{"formula": "zinc-blende CdTe", "sg": "F-43m", "case": "Ru on Cd's site, net spin 4 μB at charge 0 and 3 μB at charge -1", "xc": "r2SCAN", "remark": "such values missed their lab check", "relaxation energy (charge 0, from the geometry of charge -1) [eV]": 0.12, "Huang Rhys factor (charge 0, from the geometry of charge -1)": 9.0, "effective phonon energy (charge 0, along the 0/-1 configuration coordinate) [meV]": 12, "relaxation energy (charge -1, from the geometry of charge 0) [eV]": 0.13, "Huang Rhys factor (charge -1, from the geometry of charge 0)": 8.9, "effective phonon energy (charge -1, along the 0/-1 configuration coordinate) [meV]": 12}
{"formula": "ordered Hf0.5Zr0.5O2", "sg": "No. 7", "case": "nitrogen interstitial defect (N_{i}), net spin moment: 0 μB for charge +5, 1 μB for charge +4, metastable defect configuration for charge +5", "xc": "DD-r²SCAN", "remark": "a lower electronic state was found; one charge is never the lowest (negative U); an unsure charge correction; a lower structure may be missing; such values missed their lab check", "relaxation energy (charge +5, from the geometry of charge +4) [eV]": 1.58, "Huang Rhys factor (charge +5, from the geometry of charge +4)": 40, "effective phonon energy (charge +5, along the +5/+4 configuration coordinate) [meV]": 36, "relaxation energy (charge +4, from the geometry of charge +5) [eV]": 1.65, "Huang Rhys factor (charge +4, from the geometry of charge +5)": 40, "effective phonon energy (charge +4, along the +5/+4 configuration coordinate) [meV]": 37}